Calculated properties

[HSE06 hybrid DFT] ZrCoSi in P21/m, (010) surface, 7.5 Å film: work function = 4.25 eV
[RPA@r2SCAN] ordered AlSb0.5P0.5 in P-4m2: energy of mixing from AlP and AlSb in the F-43m structure = 74.03 meV/atom
[r2SCAN meta-GGA] Ru2Co2NiSi10 (ruthenium cobalt nickel silicide) in C2/m, (100) surface, slab thickness = 9.1 Å: work function = 4.36 eV
[optPBE-vdW] CuSiO3 in Pmma, Se_O (2-fold site), 1-in-18 replacement (remark: not the ground state; doubtful: it includes the strain energy of another functional's geometry): substitution energy = 4.04 eV
[r2SCAN+D3(BJ)-ATM] Ti8In intermetallic in I4/mmm, (100) surface, slab thickness = 4.4 Å: work function = 3.44 eV
[r2SCAN meta-GGA] Lu3Te2SeH3 in R32: energy of formation = -1.30 eV per atom
[r2SCAN meta-GGA] LaNi3PtGa6 intermetallic in Amm2: energy of formation = -0.57 eV per atom
[r2SCAN meta-GGA] PbGe2Se3 in Cmcm: mean distance from Ge to its 6 nearest neighbours = 2.881 Å
[TM] RbCaVCl6 in P312, neutral Ca interstitial, 27-atom cell (remark: doubtful): calculated widest gap near the Fermi level = 2.252 eV
[HSE06 hybrid DFT] CoPtNi2 in I4/mmm (remark: doubtful: it includes the strain energy of another functional's geometry): energy of formation = -0.21 eV per atom
[r2SCAN meta-GGA] Ti2NbZn intermetallic in P4/mmm: density of states within about 0.4 eV of the Fermi level = 0.961 states/eV per atom
[HSE06 hybrid DFT] Ca2AlTaO6 (calcium aluminum tantalum oxide) in P2_1/c, (010) surface, slab thickness = 10.8 Å: mean distance to the nearest neighbour = 1.957 Å, distance between the film's outermost nuclei = 10.16 Å, shortest distance between two atoms = 1.756 Å
[HSE06 hybrid DFT] Cu4Zn8Sn intermetallic in C2/m, Al_Zn (14-fold site), 1-in-16 replacement: substitution energy = -0.03 eV
[DFT-LDA] CaSc4Zn5 intermetallic in P4/mmm, (110) surface, slab thickness = 7.1 Å: density of states within about 0.2 eV of the Fermi level = 1.001 states/eV per atom
[r2SCAN meta-GGA] LaYSc6 intermetallic in P-6m2, neutral V_Sc (site 2 of 2), 24-atom supercell: mean outward shift of the defect site's first shell of neighbours = 0.009 Å, largest shift of a host atom = 0.359 Å
[r2SCAN+D3(BJ)] Zr3S2Se3Te in Cm: lattice constant a = 14.30 Å, lattice constant b = 3.776 Å, lattice constant c = 8.972 Å, density = 5.007 g/cm³, mean distance to the nearest neighbour = 2.628 Å, β of the conventional cell = 105.9 °
[r2SCAN meta-GGA] CuZn8 intermetallic in I4/mmm, Ga_Zn (next to 2 Cu and 10 Zn), 1-in-24 replacement: density of states within about 0.4 eV of the Fermi level = 0.301 states/eV per atom
[SCAN+rVV10] FeAl6 in Cmcm, Sn substituting for Fe, 16.7% Sn: density of states within about 0.4 eV of the Fermi level = 0.407 states/eV per atom
[optB88-vdW] Pd2Au2Ag3 intermetallic in C2/m, (110) surface, slab thickness = 3.7 Å: work function = 5.03 eV
[HSE06 hybrid DFT] SnGe2 (tin germanide) in I4_1/amd, As_Sn, 1-in-10 replacement: density of states within about 0.4 eV of the Fermi level = 0.135 states/eV per atom
[PET-OMat-S (machine-learned potential)] L12 FePd3: volume = 14.7 Å³ per atom
[HSE06+D3(BJ)] NbWV2S8 in P3m1: density of states within about 0.4 eV of the Fermi level = 0.103 states/eV per atom, spin polarisation near the Fermi level = -20.66 %, largest spin moment on one atom = 1.111 μB
[PET-OMat-S (machine-learned potential)] W2Ag2CuAl3 in P4mm, V substituting for W (next to 4 Ag, 4 Al and 4 Cu), 1 in 8: substitution energy = -0.87 eV
[r2SCAN meta-GGA] Mg5HfAg4 intermetallic in P4/mmm, neutral V_Mg (site 2 of 3), 40-atom supercell: mean outward shift of the defect site's first shell of neighbours = -0.071 Å, largest shift of a host atom = 0.181 Å
[DFT (PBEsol)] Mg2Pd3Sb in P-3m1: volume = 16.3 Å³ per atom
[HSE06 hybrid DFT] TiMn2O6 in P-31m, neutral O interstitial, 27-atom cell, from the pure elements (remark: not the ground state; doubtful: it includes the strain energy of another functional's geometry): defect formation energy = 3.71 eV
[HSE06 hybrid DFT] InAl4PAs4 in Cm, (010) surface, slab thickness = 8.1 Å: calculated band gap = 1.87 eV
[HSE06 hybrid DFT] RbK5As2 in P3m1, (11-20) surface, 8.7 Å film: calculated smallest direct gap = 0.204 eV
[v2-sregTM] In2Ga2BAs5 in R3m, (11-20) surface, slab thickness = 4.0 Å: ionization potential = 5.42 eV
[r2SCAN+D3(BJ)-ATM] ordered Hf0.6Zr0.4Se2 in C2/m (remark: doubtful): mean electron mass = 0.52 electron masses
[HISS] Ba3Hf2VO9 (barium hafnium vanadium oxide) in P-3m1, neutral v_Hf, 30-atom supercell: net spin moment of the cell = 2 μB, largest spin moment on one atom = 0.648 μB
[HSE06 hybrid DFT] Ga3B2P5 in R3m, Zn substituting for Ga (site 3 of 3), 1 in 9: calculated gap between filled and empty levels = 0.000 eV